Calculated properties

When substitutional Bi on the Zr site in monoclinic ZrO2 [P2_1/c] is calculated with DD-RSH-CAM (remark: spin-orbit coupling matters here, and is left out; this method missed its lab check), the (-/+) thermodynamic transition level above the valence band edge is 2.65 eV and the (-/+) thermodynamic transition level below the conduction band edge is 3.64 eV.

We ran a mean-field microkinetic model on rev-vdW-DF2 (worse than guessing on published processes) on thermal atomic layer deposition of rhodium on Rh(111) from RhCp(cod) followed by NH3 and then H2 (doses: 10 Pa for 2 s then 100 Pa for 10 s then 100 Pa for 10 s, with 5 s purges, cod: 1,5-cyclooctadiene) (remark: this model missed its lab check; the model has no sink for the precursor's carbon, so any that stays limits growth; no sign that the precursor is stable; the precursor may go on decomposing, so the real window may end far lower; the film may be impure) and found that its ALD window upper limit (scan range 50–400 °C) is 400 °C.

When the gas-phase dissociation GaMe2(dmp)⁺ → GaMe(dmp) + CH3⁺ (dmp: 3-dimethylaminopropyl) is calculated with ωB97M-V//ωB97X-D3(BJ) (remark: not checked against measurements), the 0 K dissociation energy is 5.77 eV.

When one hydrogen atom at an oxygen vacancy site in amorphous InGaZnO4 with a low density of 5.24 g/cm³ (E_F − E_CBM = 0, vs. ½O2 and ½H2) is calculated with HISS (remark: a learned potential made the glass; not checked against measurements; some of its traps are shallow in r2SCAN, and may ionise in a larger cell), the formation energy standard deviation among defect sites, charge -1 is 0.54 eV.

We ran LC-ωPBE-D3(BJ)/SMD//B3LYP-D4 with no outer waters and a literature proton hydration energy on the 1e⁻ reduction of aqueous [VCl2(H2O)4]⁺ (remark: the same calculation in ωB97M-V/SMD missed its lab check; the method's mean absolute error on like measurements is 0.44 V) and found that its standard potential E° vs. SHE is 0.23 V.

We ran a collision-limit estimate on PBE0-D3(BJ) on the gas-phase reaction [WF5]2 → 2 WF5 (remark: not checked against measurements; a ground state's spin is unsure) and found that its upper-limit estimate of log10(k_∞ / s⁻¹) at T = 200 °C is 6.5, its upper-limit estimate of log10(k_∞ / s⁻¹) at T = 300 °C is 8.9 and its upper-limit estimate of log10(k_∞ / s⁻¹) at T = 400 °C is 10.5.

When substitutional Ti on the Ni site in MnP-type NiSi [Pnma] is calculated with DFT-PBEsol (remark: not checked against measurements), the lowest eigenvalue of the elastic dipole tensor (positive for lattice expansion) is 8.6 eV, the P_2, elastic dipole tensor eigenvalue with P_1 ≤ P_2 ≤ P_3 (positive for expansion) is 8.9 eV and the largest principal value of the elastic dipole tensor (positive for lattice expansion) is 10.9 eV.

When antipolar orthorhombic ZrO2 (space group Pbca) in which lanthanum substitutes for 12.5% of the cations and fluorine for 6.25% of the anions (zero pressure, one Zr28La4O60F4 SQS) is calculated with DFT-PBEsol (remark: not checked against measurements), the computed band-gap energy (counting any defect levels) is 3.69 eV.

We ran DFT-HSE06 on substitutional Pt in diamond cubic Si [Fd-3m] (most stable geometry for each charge state) and found that its (+/2+) thermodynamic transition level above the valence band edge is 0.06 eV, its ∂(ε(+2/+1) − E_VBM)/∂P is -4 meV/GPa and its pressure coefficient of the (+2/+1) transition level relative to the conduction band, as depth below the CBM is -14 meV/GPa. Experimentally, Si (Fd-3m) has a defect level above the valence band of 70 meV (for Pt, double donor, ++/+, approximate).

We ran DFT-r2SCAN on an O atom (bonded to 4 In; 3.34 Å from the defect) at an O vacancy (charge +2; the missing O was bonded to 2 In and 1 Ga; nearest metals In at 2.5 Å, In at 2.6 Å, Ga at 2.9 Å, Ga at 3.1 Å and In at 3.5 Å) in amorphous indium-gallium oxide (3:1 In:Ga) (remark: not checked against measurements; a learned potential made the glass; without the cell's charged background, about 0.2 eV higher per unit of positive charge; with the core hole its sign may differ) and found that its ΔE_B(O 1s, initial state) with respect to the pristine-film O average is 0.36 eV and its ΔE_B(O 1s, initial state) with respect to the same site in the defect-free cell is 0.19 eV.

When an O atom (bonded to 3 In; 3.75 Å from the defect) at an O vacancy (charge 0; the missing O was bonded to 4 In; nearest metals In at 1.8 Å, In at 2.2 Å, In at 2.9 Å, In at 3.0 Å and In at 3.1 Å) in In2O3 in the amorphous state is calculated with HSE06 on r2SCAN geometries (remark: such values missed their lab check; a learned potential made the glass; it may ionize in a larger cell; includes a lasting rearrangement of the glass), the oxygen-17 quadrupolar coupling C_Q is 4.99 MHz.

We ran rev-vdW-DF2 on the CH3CCH + O → CH2CCH + OH reaction with all species adsorbed on W(110) (remark: not checked against measurements) and found that its surface reaction energy ΔE, each adsorbate in its own cell is 1.38 eV.

We ran ωB97M-V//ωB97X-D3(BJ) on gaseous TiCp(NH2)3 (name: triamido(cyclopentadienyl)titanium) and found that its cation relaxation energy (E_rearranged − E_neutral geometry) is -0.84 eV.

We ran DD-RSH-CAM on substitutional Ti on the As site in As2Se3 [C2/m] (Wyckoff position 4i, 6-fold coordinated by Se, average bond length 2.68 Å) (remark: this charge state isn't settled) and found that its nearest-neighbour Ti–Se distance, charge state +1 is 2.45 Å, its Ti displacement from the ideal lattice site, charge state +1 is 0.06 Å, its nearest-neighbour Ti–Se distance, charge state 0 is 2.61 Å, its Ti displacement from the ideal lattice site, charge state 0 is 0.14 Å, its nearest-neighbour Ti–Se distance, charge state -2 is 2.54 Å and its Ti displacement from the ideal lattice site, charge state -2 is 0.18 Å.

When one Ar atom in Si28B6P4O75 model of BPSG with three B and two P for every 14 Si (at the bottleneck in one glass model, encircled by 5 Si, 1 B, 1 P and 7 O atoms, centred 2.04 Å from the closest atom of the undistorted host, tightest contact 2.60 Å from guest Ar to host O) is calculated with transition-state theory on r2SCAN+rVV10 (remark: not checked against measurements; the glass is a bond-switching model; uncertain by an order of magnitude or more; a real film may be far more permeable), the log10(P in mol/m/s/Pa) for the given cell, dilute-gas regime, 25 °C is -30.9, the log10(P in mol/m/s/Pa) for the given cell, dilute-gas regime, 200 °C is -24.6, the log10(P in mol/m/s/Pa) for the given cell, dilute-gas regime, 400 °C is -21.4 and the log10(P in mol/m/s/Pa) for the given cell, dilute-gas regime, 900 °C is -18.2.

When wurtzite Al0.67Sc0.33N with Zn on 8.33% of the cation sites and O on 8.33% of the anion sites (stress-free, one quasi-random Al28Sc16Zn4N44O4 cell) is calculated with r2SCAN+rVV10 (remark: this method missed its lab check), the high-frequency dielectric constant perpendicular to the c axis is 4.98 and the electronic dielectric constant along [0001] is 5.26.

When an O atom (bonded to 1 Si at 1.59 Å and 1 Hf at 2.01 Å with an angle of 142°; 1.3 Å from the defect's centre; 0.4 Å into the amorphous SiO2 from the interface) at an O vacancy (charge +2; 0.2 Å into the monoclinic HfO2 from the interface) in a stack of monoclinic HfO2(001) on amorphous SiO2 is calculated with PBEsol ΔSCF on HSE06 geometries (remark: atoms' shifts narrowly missed their lab check; one small model of the interface; includes a wider rearrangement of the stack; atoms move off their sites; the defect has rebonded away from its first site; not converged with the cell's size; includes this model's interface dipole), the ΔE_B(O 1s) relative to the average inside defect-free monoclinic HfO2 is 0.81 eV, the initial-state binding-energy shift ΔE_init of O 1s w.r.t. the interior average of pristine monoclinic-phase HfO2 is 0.06 eV and the final-state contribution to the O 1s core-level shift relative to the average line inside defect-free monoclinic HfO2 is 0.75 eV.

When the third transition state in the aqueous cleavage of the Si-N bond of Si(OH)3-NHSiF3 (a cluster model of silicon nitride) by OH⁻ (3 further explicit waters, etchant at 1 mol/L, associative path; at this point: Si-N breaks) is calculated with B3LYP-D4/C-PCM, the Si(central)–N(leaving) bond length is 2.361 Å and the unsigned wavenumber of the imaginary mode is 143 cm-1.

When the reaction Ir(MeCp)(chd)(g) + 6 N2H4(g) → Ir(s) + 12 HCN(g) + 27/2 H2(g) (chd: 1,3-cyclohexadiene) is calculated with ωB97M-V with measured sublimation enthalpies (remark: this method missed its lab check), the change in enthalpy on reaction, ΔH, at 298 K is 9.86 eV.

We ran PBE0-D3(BJ)//ωB97X-D3(BJ) on the electron-induced cleavage of a free Fe(CO)4(PH3) molecule into neutral Fe(CO)4, the PH3⁺ fragment ion and 2 outgoing electrons (remark: not checked against measurements; the double hybrid and the other functionals disagree; a ground state's spin is unsure) and found that its 0 K thermochemical threshold energy is 11.03 eV.

We ran HISS + transition-state theory with a kT/h prefactor on O vacancy near the amorphous SiO2/amorphous InGaZnO4 interface (0.7 Å into the amorphous InGaZnO4 from interface 2, total charge +2, reaction: H in the O vacancy + H on a nearby anion → the vacancy + H2) (remark: one path at one site in one model; may include a change elsewhere in the stack; not checked against measurements) and found that its common logarithm of the forward rate coefficient in s⁻¹, with zero-point correction, at 125 °C is -7.5, its common logarithm of the forward rate coefficient in s⁻¹, with zero-point correction, at 400 °C is 1.1, its log10(k_reverse [s⁻¹]) at 125 °C, incl. ZPE is 5.0 and its log10(k_reverse [s⁻¹]) at 400 °C, incl. ZPE is 8.5.

When a pair of neutral Tc and Ba atoms in vacuum (lowest electronic state found, classical scattering, repulsive part of the potential, vs. center-of-mass energy) is calculated with scalar-relativistic LDA (remark: not checked against measurements), the cross section for momentum transfer at an energy of 100 eV is 5.23 Å², the cross section for momentum transfer at an energy of 300 eV is 3.47 Å², the cross section for momentum transfer at an energy of 1000 eV is 1.96 Å² and the cross section for momentum transfer at an energy of 3000 eV is 1.06 Å².

We ran DFT-r2SCAN on the Σ75 (7-51)[11-2] symmetric tilt grain boundary in diamond-cubic Ge (remark: from thin grains and few k-points, so it can be tenths of an eV off) and found that its highest occupied state energy referenced to the bulk valence-band maximum is -0.11 eV and its lowest unoccupied state energy referenced to the bulk conduction-band minimum is -0.12 eV.

We ran DFT-PBEsol on Ba-alloyed RP Sr2TiO4 (2 Sr → Ba per 4 f.u.) (lowest arrangement found, stress-free, space group Pmma, the ideal Ruddlesden-Popper cell's axes a ≤ b) (remark: the same calculation in r2SCAN+rVV10 missed its lab check) and found that its polar soft-mode frequency ω_SM along a is 76 cm-1, its ω_soft (E ∥ b) is 76 cm-1, its polar soft-mode frequency ω_SM along c is 203 cm-1, its fractional soft-mode contribution to ε_ion along a is 0.15, its fraction of the b-axis ionic permittivity due to the soft mode is 0.15 and its fraction of the c-axis ionic permittivity due to the soft mode is 0.38.

When Ta2Si [I4/mcm] is calculated with RPBE + Boltzmann transport (remark: the same calculation in r2SCAN missed its lab check), the ρ_a(373 K), phonon-limited is 59.5 μΩ cm, the electron-phonon resistivity at 373 K along [001] is 38.8 μΩ cm and the orientationally averaged phonon-limited resistivity at 373 K is 50.5 μΩ cm.

We ran binary-encounter-Bethe (BEB) theory on Hartree-Fock orbitals with an ωB97M-V threshold on gaseous TaEtCl2 (name: dichloro(ethyl)tantalum) (remark: not checked against measurements; Hartree-Fock's electronic state may differ from DFT's; a ground state's spin is unsure) and found that its Maxwellian-averaged ionization rate coefficient at an electron temperature of 2 eV is 5.5e-16 m³/s, its Maxwellian-averaged ionization rate coefficient at an electron temperature of 3 eV is 3.8e-15 m³/s, its Maxwellian-averaged ionization rate coefficient at an electron temperature of 5 eV is 2.4e-14 m³/s and its Maxwellian-averaged ionization rate coefficient at an electron temperature of 10 eV is 1.2e-13 m³/s.

When the oxidation of the Si–H bond in SiH2F-H by H2O2 in aqueous solution (extra explicit H2O: 3, etchant: 1 mol/L, reaction type: multistep oxidation) is calculated with ωB97M-V/SMD//B3LYP-D4 (remark: this method missed its lab check), the Gibbs free energy of activation ΔG‡ at 25 °C for the greatest climb from the reactants or any previously reached minimum is 101.3 kJ mol⁻¹, the common logarithm of the transition-state theory (TST) rate per bond per second in 1 molar etchant at 25 °C is -4.9 and the log_10 of the per-bond second-order Eyring rate constant (M⁻¹ s⁻¹) at 25 °C in the dilute limit is -4.9.

We ran RPBE on substitutional Si in alpha-Co (remark: this method missed its lab check) and found that its lowest eigenvalue of the elastic dipole tensor (positive for lattice expansion) is -1.0 eV, its P_2, elastic dipole tensor eigenvalue with P_1 ≤ P_2 ≤ P_3 (positive for expansion) is -1.0 eV and its largest principal value of the elastic dipole tensor (positive for lattice expansion) is -0.9 eV.

We ran r2SCAN+rVV10 on one Sn atom on free-standing monolayer InSe with one Se vacancy in the upper face (remark: not checked against measurements; assumes that the spin changes freely) and found that its barrier to cross the sheet from its most stable binding site is 2.80 eV.

We ran LDA on r2SCAN+rVV10 geometries on a free-standing (100) film of 6 cation layers cut from brookite (Pbca) TiO2 (indexed on a 9.2 × 5.4 × 5.1 Å cell, with 1 HCl taken up on each face per 28 Å² cell) (remark: not checked against measurements; sensitive to the arrangement of H) and found that its absolute vacuum-level difference between the two surfaces is 0.01 eV.

When the Ni adatom on Ni/Si-terminated fluorite NiSi2(331) (lowest-energy termination, no surface reconstruction) is calculated with RPBE + transition-state theory with r2SCAN vibrations (remark: the same calculation in r2SCAN missed its lab check on pure metals' adatoms; a lower path may exist; this ideal face wouldn't be stable in equilibrium), the log10 D of the defect itself, not weighted by its concentration, in cm²/s at 300 °C across [-110] is -18.9.

We ran r2SCAN+rVV10 on Pd_S point defect in suspended monolayer 2H-MoS2 (remark: such values missed their lab check) and found that its (-/0) thermodynamic transition level above the valence band edge is 1.90 eV, its (-/0) thermodynamic transition level below the conduction band edge is -0.13 eV and its vacuum-aligned ε(0/-1) is -4.26 eV.